r2SCAN predicts that Ti4Mo5 (C2/m) has a mean Bader charge on titanium atoms of 1.08 e and a mean Bader charge on molybdenum atoms of -0.87 e.

r2SCAN predicts that SrPdAl (Pnma) has a mean Bader charge on strontium atoms of 1.30 e, a mean Bader charge on palladium atoms of -2.09 e and a mean Bader charge on aluminum atoms of 0.79 e.

r2SCAN gives alpha-cesium perrhenate (I4_1/amd) a mean Bader charge on cesium atoms of 0.93 e, a mean Bader charge on rhenium atoms of 2.90 e and a mean Bader charge on oxygen atoms of -0.96 e.

r2SCAN predicts that LaInO3 (P63/mmc) has a mean Bader charge on lanthanum atoms of 2.16 e, a mean Bader charge on indium atoms of 1.88 e and a mean Bader charge on oxygen atoms of -1.35 e.

r2SCAN+rVV10 gives ordered Zr0.5Ti0.5Bi2 (I422) a mean Bader charge on zirconium atoms of 1.14 e, a mean Bader charge on titanium atoms of 1.03 e and a mean Bader charge on bismuth atoms of -0.54 e.

r2SCAN predicts that NdCr4Al8 (I4/mmm) has a mean Bader charge on neodymium atoms of 1.36 e, a mean Bader charge on chromium atoms of -0.42 e and a mean Bader charge on aluminum atoms of 0.04 e.

r2SCAN gives Mn3B2 (P4/mbm) a mean Bader charge on manganese atoms of 0.54 e and a mean Bader charge on boron atoms of -0.80 e.

r2SCAN predicts that cobalt monogermanide (P6/mmm) has a mean Bader charge on cobalt atoms of -0.16 e and a mean Bader charge on germanium atoms of 0.16 e.

r2SCAN gives EuNi5 (P6/mmm) a mean Bader charge on europium atoms of 1.34 e and a mean Bader charge on nickel atoms of -0.27 e.

r2SCAN+U+rVV10 gives Rb2TlVI6 (R-3) a mean Bader charge on rubidium atoms of 0.85 e, a mean Bader charge on thallium atoms of 0.59 e, a mean Bader charge on vanadium atoms of 1.46 e and a mean Bader charge on iodine atoms of -0.63 e.

r2SCAN predicts that YbTa2B6 (P6/mmm) has a mean Bader charge on ytterbium atoms of 1.27 e, a mean Bader charge on tantalum atoms of 1.59 e and a mean Bader charge on boron atoms of -0.74 e.

r2SCAN+rVV10 predicts that C22H20F4I2N4O2 (P-1) has a mean Bader charge on carbon atoms of 0.35 e, a mean Bader charge on hydrogen atoms of 0.11 e, a mean Bader charge on oxygen atoms of -1.27 e, a mean Bader charge on nitrogen atoms of -1.31 e, a mean Bader charge on iodine atoms of 0.29 e and a mean Bader charge on fluorine atoms of -0.69 e.

r2SCAN+rVV10 predicts that C2H8I3NSn (Pna2_1) has a mean Bader charge on nitrogen atoms of -1.09 e, a mean Bader charge on hydrogen atoms of 0.17 e, a mean Bader charge on tin atoms of 0.95 e, a mean Bader charge on carbon atoms of 0.24 e and a mean Bader charge on iodine atoms of -0.57 e.

r2SCAN+rVV10 gives K2CeMgTe4 (P2/m) a mean Bader charge on potassium atoms of 0.79 e, a mean Bader charge on cerium atoms of 1.72 e, a mean Bader charge on magnesium atoms of 1.64 e and a mean Bader charge on tellurium atoms of -1.23 e.

r2SCAN gives BaAg2Nb2O7 (Imm2) a mean Bader charge on silver atoms of 0.64 e, a mean Bader charge on barium atoms of 1.58 e, a mean Bader charge on niobium atoms of 2.85 e and a mean Bader charge on oxygen atoms of -1.22 e.

r2SCAN gives NaTi2O2(AsO4) (C2/c) a mean Bader charge on sodium atoms of 0.89 e, a mean Bader charge on titanium atoms of 2.26 e, a mean Bader charge on arsenic atoms of 1.83 e and a mean Bader charge on oxygen atoms of -1.21 e.

r2SCAN predicts that Na3Pu3SnS8 (R-3m) has a mean Bader charge on sodium atoms of 0.87 e, a mean Bader charge on plutonium atoms of 1.84 e, a mean Bader charge on tin atoms of 1.63 e and a mean Bader charge on sulfur atoms of -1.22 e.

r2SCAN+U predicts that Ca3CoScO6 (R-3c) has a mean Bader charge on calcium atoms of 1.57 e, a mean Bader charge on cobalt atoms of 1.40 e, a mean Bader charge on scandium atoms of 1.99 e and a mean Bader charge on oxygen atoms of -1.35 e.

r2SCAN predicts that HfSnS2 (R-3m) has a mean Bader charge on hafnium atoms of 2.07 e, a mean Bader charge on tin atoms of 0.37 e and a mean Bader charge on sulfur atoms of -1.22 e.

r2SCAN predicts that ThMoB4 (Cmmm) has a mean Bader charge on thorium atoms of 1.86 e, a mean Bader charge on molybdenum atoms of 0.66 e and a mean Bader charge on boron atoms of -0.63 e.

r2SCAN predicts that HfMoMn4 (F-43m) has a mean Bader charge on hafnium atoms of 1.37 e, a mean Bader charge on molybdenum atoms of -0.30 e and a mean Bader charge on manganese atoms of -0.27 e.

r2SCAN predicts that Ti3SnCN (P-3m1) has a mean Bader charge on titanium atoms of 1.58 e, a mean Bader charge on tin atoms of -0.89 e, a mean Bader charge on carbon atoms of -1.96 e and a mean Bader charge on nitrogen atoms of -1.88 e.

r2SCAN gives NbCo (Cmcm) a mean Bader charge on niobium atoms of 1.03 e and a mean Bader charge on cobalt atoms of -1.03 e.

r2SCAN+rVV10 predicts that C31H41ClCuN5O (P1) has a mean Bader charge on nitrogen atoms of -1.28 e, a mean Bader charge on hydrogen atoms of 0.05 e, a mean Bader charge on copper atoms of 0.71 e, a mean Bader charge on carbon atoms of 0.18 e, a mean Bader charge on oxygen atoms of -1.26 e and a mean Bader charge on chlorine atoms of -0.72 e.

r2SCAN gives Pd4AgAu4 (I4/mmm) a mean Bader charge on palladium atoms of 0.03 e, a mean Bader charge on silver atoms of 0.28 e and a mean Bader charge on gold atoms of -0.10 e.

r2SCAN predicts that FeCm4OS6 (P6_3mc) has a mean Bader charge on iron atoms of 1.06 e, a mean net Bader charge per curium atom of 1.90 e, a mean Bader charge on oxygen atoms of -1.34 e and a mean Bader charge on sulfur atoms of -1.22 e.

r2SCAN predicts that K5Li2NdF10 (Pnma) has a mean Bader charge on potassium atoms of 0.88 e, a mean Bader charge on lithium atoms of 0.90 e, a mean Bader charge on neodymium atoms of 2.39 e and a mean Bader charge on fluorine atoms of -0.86 e.

r2SCAN predicts that Np2H2TeS (P-3m1) has a mean Bader charge on neptunium atoms of 1.75 e, a mean Bader charge on hydrogen atoms of -0.60 e, a mean Bader charge on tellurium atoms of -1.03 e and a mean Bader charge on sulfur atoms of -1.28 e.

r2SCAN+rVV10 gives Ca2GeTe3 (Immm) a mean Bader charge on calcium atoms of 1.46 e, a mean Bader charge on germanium atoms of 0.56 e and a mean Bader charge on tellurium atoms of -1.16 e.

r2SCAN gives AcScUO6 (P-31c) a mean Bader charge on scandium atoms of 2.09 e, a mean Bader charge on actinium atoms of 2.40 e, a mean Bader charge on uranium atoms of 2.96 e and a mean Bader charge on oxygen atoms of -1.24 e.

r2SCAN predicts that NbCo4Cu (F-43m) has a mean Bader charge on niobium atoms of 1.21 e, a mean Bader charge on cobalt atoms of -0.28 e and a mean Bader charge on copper atoms of -0.11 e.

r2SCAN gives TiNi5Al2 (I4/mmm) a mean Bader charge on titanium atoms of 1.46 e, a mean Bader charge on nickel atoms of -1.04 e and a mean Bader charge on aluminum atoms of 1.87 e.